Calculated properties

Compound  Space group  System  Method  Remark  Result
oxygen interstitial close to the amorphous Al₂O₃/amorphous InGa₃Zn₂O₈ interface  -  5.8 Å into the amorphous InGa3Zn2O8 from interface 1, bonded to 1 O at charge +2, bonded to 1 Ga + 2 In + 1 Zn at charge -2  HISS  one site in one model; the defect moves or rebonds away from this site; the same calculation in HSE06 missed its lab check  (+1/0) charge transition level above the VBM of amorphous InGa₃Zn₂O₈ 1.53 eV
α-cristobalite SiO2(101) with 4.9 single silanols per nm²  -  band of the Hf-O stretch of O bonded to Hf and Zn (mixed with the motion of the slab's own bonds; one mode per cell) at the reacting site after the step Hf-O-H* + ZnEt2 → Hf-O-ZnEt* + C2H6 (earlier: HfCl4 binds at O-H and loses Cl as HCl, then H2O replaces the grafted group's Cl with OH, releasing HCl (three times)), 1.6 nm² cell  r2SCAN+rVV10  the product may have lower forms; less sure, as it couples to atoms that were held  contrib. of named motion to band 45 %
amorphous In-Ga oxide (In:Ga = 2:1)  -  O atom (bonded to 4 In; 2.97 Å from the defect) at an O vacancy holding one H (charge +1; as H on metal; the missing O was bonded to 4 In; nearest metals In at 2.0 Å, In at 2.3 Å, In at 2.4 Å, In at 2.5 Å and In at 3.3 Å)  HSE06 on r2SCAN geometries  such values missed their lab check; a learned potential made the glass; includes a lasting rearrangement of the glass  ¹⁷O quadrupole coupling C_Q (eQV_zz/h) -3.57 MHz
amorphous Ga-Zn oxide (Ga:Zn = 1:1)  -  O atom (bonded to 1 Ga and 3 Zn; 2.91 Å from the defect) at an O vacancy (charge 0; the missing O was bonded to 1 Ga and 3 Zn; nearest metals Zn at 1.6 Å, Ga at 1.6 Å, Zn at 1.8 Å, Ga at 3.0 Å and Zn at 3.0 Å)  r²SCAN  not checked against measurements; a learned potential made the glass; with the core hole its sign may differ  initial-state O 1s binding energy relative to the average for oxygen in the defect-free film 0.91 eV; initial-state O 1s core-level binding energy shift relative to the same atom in the defect-free structure -0.01 eV
amorphous InGaZnO₄ with a low mass density of 5.24 g cm⁻³  -  O atom (neighbours Ga at 1.83 Å (which has 4 O), Zn at 1.88 Å (3 O), Zn at 1.90 Å (3 O); 3.28 Å from the defect) at an O vacancy (charge 0; the missing O was bonded to 1 In and 2 Zn; nearest metals In at 1.7 Å, Zn at 1.7 Å, Zn at 2.9 Å, Ga at 3.1 Å and Ga at 3.3 Å), 1 eV broadening, energy scale calibrated to ZnO's measured peak  r2SCAN with half a core hole  such values missed their lab check; a learned potential made the glass  onset energy of the oxygen K-edge NEXAFS spectrum at the 0.25 Mb level 532.61 eV; E_centroid (O K-edge XAS, 528–548 eV) 538.95 eV; energy of the 1st of 3 peaks in the oxygen K-edge X-ray absorption spectrum 534.5 eV; O K-edge photoabsorption peak location (no. 2 of 3) 536.7 eV; O K-edge XAS peak energy E_peak (3rd of 3) 539.3 eV
gaseous BH2(NEtMe)  -  name: (ethylmethylamino)borane  binary-encounter-Bethe (BEB) theory on G0W0 levels//ωB97X-D3(BJ)  not checked against measurements  k_ion (Maxwellian electrons, kBT = 2 eV) 2.3e-16 m³/s; k_ion (Maxwellian electrons, kBT = 3 eV) 2.2e-15 m³/s; k_ion (Maxwellian electrons, kBT = 5 eV) 1.6e-14 m³/s; k_ion (Maxwellian electrons, kBT = 10 eV) 9e-14 m³/s
single V atom on bicrystalline freestanding monolayer h-BN, 21.8° tilt boundary, 5-7 ring structure with N-N bonds  -  -  RPBE on r2SCAN+rVV10 geometries  the same calculation in r2SCAN+rVV10 missed its lab check  binding energy at the most stable site, relative to the free atom (positive = bound) 2.75 eV; relative energy of the permeation transition state (reference: isolated atom) 0.48 eV; energy relative to an adatom on the pristine sheet at its deepest site -2.47 eV; energy at the top of the pass-through path measured from the adatom state on the pristine monolayer 0.76 eV
the reaction SiH3CH3* → SiH2CH3* + H* on Si-terminated NbSi2(10-12) precovered with 3.9 N(CH3)2 per nm²  -  1.53 nm² cell  harmonic transition-state theory on optB88-vdW//rev-vdW-DF2  the same calculation in rev-vdW-DF2 missed its lab check on clean surfaces' barriers; the surface itself rearranges; the layer rearranges into a higher form than its reference, and a lower one may exist  log10 of the reverse rate coefficient in s⁻¹ per surface site at 300 °C, for unit coverages of the reacting species 6.1
transformation of surface-bound Hf(NH)Cl₂ into surface-bound Hf(HCl)NCl on the hafnium/nitrogen-terminated (100) face of HfN  -  -  RPBE//rev-vdW-DF2  this method puts whole depositions too far uphill  reaction energy at infinite separation of the adsorbed species 2.67 eV
unmodified TiN (100) surface  -  ordered monolayer of the carboxylic acid C19H38O2 (R-COOH → RCOO* + ½ H2, R = octadecyl), 3.2 molecules per nm², 2 per cell  rev-vdW-DF2  this kind of calculation missed its lab check  molecular layer thickness, taken as the vertical distance from the uncoated surface's top atom to the layer's top atom, H not counted 15.7 Å
ScAl  Pm3̄m  Y diffusion via vacancies, on Sc's site, paired with a vacancy of Sc  RPBE on r2SCAN geometries  the same calculation in r2SCAN missed its lab check; the whole cell distorts, so it may depend on the cell's size; an upper bound  activation energy of diffusion at a fixed vacancy concentration 1.33 eV
an O vacancy near the interface of orthorhombic Hf0.5Zr0.5O2(100) on amorphous Al2O3  -  5.9 Å into the orthorhombic Hf0.5Zr0.5O2 from interface 1, total charge 0, reaction: among the atoms of the O vacancy + H2, a step that breaks Zr-H and Hf-H and forms Hf-H  r2SCAN+rVV10  one path at one site in one model; the start was held apart, and is no minimum; not checked against measurements  IS energy referenced to the separated reactants, neutral site and gas-phase H₂ -0.46 eV
HfO2  Pca21  Si on Hf's site next to Ta on Hf's site, in its lowest form at each charge  HSE  its two charges lie on unlike sites or axes; it may have changed its form; not checked against measurements  defect level E(+1/-1) − Ev, (001) biaxial strain of -2% 5.051 eV
rutile germanium dioxide  -  substitutional Fe on the Ge site (Fe(Ge)), charge +1, spin 3/2, about D2h symmetry, nucleus: O with 3 Ge at 1.87 to 1.90 Å, 3.44 Å from the atom with the most spin, mean of 4 alike  HSE  -  ¹⁷O HFC principal value Aii (lowest in magnitude) -1.08 MHz; ¹⁷O A-tensor eigenvalue of intermediate magnitude -1.19 MHz; ¹⁷O HFC principal value Aii (greatest in magnitude) -2.82 MHz; core-polarization contribution to the ¹⁷O isotropic hyperfine coupling constant 0.37 MHz
gas-phase dissociative electron attachment e⁻ + SeMe(NiPr2) → Se(NiPr2)⁻ + CH3  -  -  PBE0-D3(BJ)//ωB97X-D3(BJ)  not checked against measurements  thermodynamic energy threshold E_thr at 0 K 0.86 eV
AlSb (F-43m) with Si replacing 3.12% of the Al atoms (5.4×10²⁰ cm⁻³)  -  periodic array of neutral dopants, at the undoped r2SCAN+rVV10 lattice, no spin-orbit coupling  TASK on r2SCAN geometries  not checked against measurements  valence-band shift ΔEv relative to the undoped crystal, aligned at the host cores -0.018 eV; unfolded spectral weight of the valence band maximum 100 %; Si character at the top of the valence band 0.4 %; exchange splitting of the valence band maximum (minority minus majority spin) 0.011 eV
corundum (alumina)  -  H-Zr pair (Hᵢ–Zr(Al)), charge -2, spin 1, about C3 symmetry, nucleus: Al with 6 O at 1.81 to 1.99 Å, 3.64 Å from the atom with the most spin, mean of 3 alike  PBEsol on HSE06 geometries  not a gapped ground state in this method; the isotropic part lacks core polarization  a_iso(²⁷Al) 14.6 MHz; ²⁷Al dipolar hyperfine coupling b (A∥ = a_iso + 2b) 0.51 MHz
GaN (gallium nitride)  -  Li-Ge pair (Li(Ga)–Ge(Ga)), charge 0, spin 1/2, about Cs symmetry, nucleus: N with 3 Ga at 1.94 Å, with the most spin  r2SCAN on HSE06 geometries  -  ¹⁴N nuclear quadrupole coupling constant 3.72 MHz; site spin magnetisation (Voronoi-cell integration) 0.717 electrons
aqueous-phase reaction of HF with the cyclic silicon nitride cluster Si(OH)₂NH(SiH₂NH) that breaks the Si–N bond of Si(OH)₂-NH  -  3 further explicit waters, etchant at 1 mol/L, direct path with no adduct  B3LYP-D4/C-PCM  this method missed its lab check; ωB97M-V's Si-N barriers are far below those from measured etch rates  free-energy increase ΔG at 25 °C between the two states identified by ωB97M-V as setting the barrier 26.1 kJ/mol
amorphous GaZnO_x (Ga/Zn = 2/1)  -  O atom (neighbours Ga at 1.86 Å (which has 4 O), Ga at 1.87 Å (4 O), Ga at 1.88 Å (4 O); 3.59 Å from the defect) at an O vacancy holding one H (charge +1; as H on metal; the missing O was bonded to 2 Ga and 1 Zn; nearest metals Zn at 1.7 Å, Ga at 1.8 Å, Ga at 3.1 Å, Ga at 3.3 Å and Ga at 3.3 Å)  r2SCAN ΔSCF  not checked against measurements; a learned potential made the glass; without the cell's charged background, about 0.2 eV higher per unit of positive charge  core-electron binding energy shift ΔCEBE of O 1s from the O mean in the defect-free film 0.87 eV
cassiterite (tin dioxide)  -  N-N pair (N(O)–N(O)), charge +2, spin 1, about C1 symmetry, nucleus: N with 1 N at 1.28 Å and 2 Sn at 2.12 to 2.34 Å, part of the defect and with the most spin  r2SCAN on HSE06 geometries  the sign means little, as η is near 1  ¹⁴N nuclear quadrupole coupling constant 0.87 MHz
ordered Mg₀.₇₅Cd₀.₂₅Te  P4̄3m  substitutional Cr on the Mg site (Cr(Mg)), an ordered alloy  r2SCAN+rVV10 with HSE06 band edges  a charge may not be stable; this method missed its lab check  max. stable charge state q 2 e
V_Ge near the SiO₂/Si₀.₅Ge₀.₅(001) interface with Si₀.₅Ge₀.₅ coherently strained to Si  -  4.9 Å into the Si0.5Ge0.5 from interface 2, at a site bonded to 2 Ge + 2 Si  HSE  one site in one model; not converged with the cell's size; this method missed its lab check  Franck–Condon (vertical) charge transition level, 0 → -1, above the Si₀.₅Ge₀.₅ valence band edge 0.33 eV; E(q = -1, geometry of q = 0) − E(q = -1, relaxed geometry) 0.16 eV; Franck–Condon (vertical) charge transition level, -1 → 0, above the Si₀.₅Ge₀.₅ valence band edge 0.01 eV; E(q = 0, geometry of q = -1) − E(q = 0, relaxed geometry) 0.16 eV; mass-weighted displacement ΔQ between charge states 0 and -1 2.5 amu^½ Å
ABC-type thermal ALD of Ni on Ni(111) (A = Ni(CH₂CHCH₂)₂, B = NH₃, C = H₂)  -  doses: 10 Pa for 2 s then 100 Pa for 10 s then 100 Pa for 10 s, with 5 s purges  a mean-field microkinetic model on optB88-vdW//rev-vdW-DF2 (worse than guessing on published processes)  this model missed its lab check; the model has no sink for the precursor's carbon, so any that stays limits growth  ALD window start temperature (temperature scan 50 to 400 °C) 150 °C
an extra Sc atom in amorphous La2O3  -  charge +3, mean over cells  r²SCAN  a learned potential made the glass  Bader charge of Sc in the initial state of the migration 2.05 e; total magnetic moment in the initial state of migration 0.0 μB; closest-atom distance from Sc at the starting site for migration 1.99 Å; lattice strain energy of the amorphous network before the migration jump 3.46 eV
diffusion of silicon along the Σ3 (112)[11̄0] symmetrical tilt grain boundary in face-centered cubic copper  -  -  RPBE  the same calculation in r2SCAN missed its lab check  Si_Cu–V_Cu pair migration barrier along [11̄0] 0.56 eV; Si_Cu–V_Cu pair migration barrier along [111̄] 0.81 eV; energy barrier for Si interstitial or interstitialcy migration along [11̄0] 0.44 eV; energy barrier for Si interstitial or interstitialcy migration along [111̄] 0.67 eV
gas-phase oxidative addition Rh[MeNC(Me)NMe](CO)₂ + N₂H₄ → Rh[MeNC(Me)NMe](NH₂)₂(CO)₂  -  Me-amd: N,N'-dimethylacetamidinate  r2SCAN-D4//ωB97X-D3(BJ)  the same calculation in ωB97M-V missed its lab check on activation energies; spin-contaminated  activation enthalpy at 298 K relative to the separated reactants on the singlet surface 155.5 kJ/mol
non-crystalline In–Ga–Zn oxide with [In]:[Ga]:[Zn] = 3:1:1  -  O atom (bonded to 3 In and 1 Ga; 3.96 Å from the defect) at an O vacancy holding two H (charge 0; as two H on metals; the missing O was bonded to 3 In and 1 Zn; nearest metals In at 2.1 Å, In at 2.1 Å, Zn at 2.3 Å, In at 2.5 Å and Zn at 2.9 Å)  r²SCAN  such values missed their lab check; a learned potential made the glass  ¹⁷O quadrupole coupling C_Q (eQV_zz/h) 1.80 MHz; ηQ 0.73
ordinary As-As bond with 2 additional fluorine atoms close to the interface between an Al₂O₃ overlayer and As-terminated In₀.₅Ga₀.₅As(001)  -  1.2 Å into the In0.5Ga0.5As from interface 1, the upper As-terminated (001) face of In0.5Ga0.5As against Al2O3  HSE  one site in one model; one charge is only metastable; the passivant doesn't stay bonded at the defect; the defect moves or rebonds away from this site; includes a wider rearrangement of the stack; this method missed its lab check  thermodynamic charge-state transition energy (+2/0) from the valence band top of In₀.₅Ga₀.₅As -0.21 eV; thermodynamic charge-state transition energy (+1/0) from the valence band top of In₀.₅Ga₀.₅As -0.94 eV; thermodynamic charge-state transition energy (0/-1) from the valence band top of In₀.₅Ga₀.₅As 1.00 eV; thermodynamic charge-state transition energy (0/-2) from the valence band top of In₀.₅Ga₀.₅As 0.69 eV
a shorted capacitor of polar (Pca21) Hf0.5Zr0.5O2 (001) between RuAl(110) electrodes  -  8 cation planes thick, ordered alloy, CsCl-type RuAl strained to fit the film, abrupt single-domain model, polarization counted from cubic fluorite, with 1/2 O added and 1/2 H added for each outermost cation at its top interface, polarized toward the top interface, at the interface that the polarization points away from  r2SCAN+rVV10  not checked against measurements  areal density of contacts between zirconium in the film and aluminum in the electrode 2.5 per nm²; shortest contact distance between film Zr and electrode Al atoms 2.95 Å; average Zr(film)–Al(electrode) contact distance 2.98 Å; areal density of contacts between hafnium in the film and aluminum in the electrode 5.0 per nm²; shortest contact distance between film Hf and electrode Al atoms 3.08 Å; average Hf(film)–Al(electrode) contact distance 3.24 Å
Co(tmeda)Cl₂ plus SiH(CH₃)₃ thermal ALD route to Co on Co(0001), precursor dosed first  -  doses: 10 Pa for 2 s then 100 Pa for 10 s, with 5 s purges, tmeda: tetramethylethylenediamine  a mean-field microkinetic model on r2SCAN+rVV10//rev-vdW-DF2 (worse than guessing on published processes)  this model missed its lab check; the model has no sink for the precursor's carbon, so any that stays limits growth; saturation is unsure, as dense layers rebuild the surface; no growth of Co, with solid C favoured; that may be false, as this functional puts deposition too far uphill  net Co growth per cycle at 100 °C 0.00 atoms/nm²; net Co growth per cycle at 200 °C 0.00 atoms/nm²; net Co growth per cycle at 300 °C 0.00 atoms/nm²; net Co growth per cycle at 400 °C 0.00 atoms/nm²
zinc on the Al sublattice at the Σ3 (111)[11̄0] symmetric tilt grain boundary in NiAl with the CsCl structure  -  7.04 solute atoms per nm²  LAK + Landauer transport  the same calculation in r2SCAN missed its lab check on pure metals' clean boundaries; the solute hardly binds there; the solute's site lies off the boundary plane; may not be converged  added area-specific resistance vs. the undoped boundary 0.2 fΩ m²; AR 0.918 fΩ m²; mean electron reflectivity 49.7 %; specific Landauer conductance (per unit area) 0.5415 ×10¹⁵ S/m²